Simulation summary

Within r2SCAN, orthorhombic ordered TiSi0.5Ge0.5 in Cmmm (remark: doubtful) is found to have a mean Fermi velocity of 3.295 10⁵ m/s.

triclinic AgO2F6 in P-1 (at a pressure of 1 GPa) was studied in HSE06+D3(BJ) (remark: doubtful: the cell isn't fully relaxed), where its theoretical band gap equals 2.71 eV.

monoclinic ordered As0.5P0.5Bi2 in Cm was studied in LDA, where its volume equals 29.3 Å³/atom.

Within HSE06, orthorhombic SrCaPd2Au8 intermetallic in Imm2 is found to have a formation energy of -0.50 eV/atom.

Within PBEsol, rhombohedral In6NP4As in R3 (+1% (0001) biaxial strain) is found to have an energy relative to the unstrained cell of 2.104 meV/atom and a mean in-plane stress, positive in tension of 1.401 GPa.

Within HSE06, orthorhombic zirconium nickel oxide (Zr3NiO) in Cmcm (remark: without LO-TO splitting) is found to have a highest zone-center phonon frequency of 432 cm-1.

Tl2PtBr5Cl in I4mm was studied in PET-OMAD-S (machine-learned potential), where its highest zone-centre vibration of the computed cell equals 315.5 cm⁻¹.

Within PBEsol, tetragonal yttrium hafnium arsenide (YHfAs) in P4/nmm is found to have a density of states within about 0.2 eV of the Fermi level of 0.786 states/eV per atom, a shear modulus (Hill average) of 56.62 GPa, a Young's modulus (Hill average) of 143.8 GPa, an elastic constant C11 of 152.7 GPa, an elastic constant C12 of 97.72 GPa and an elastic constant C13 of 59.82 GPa.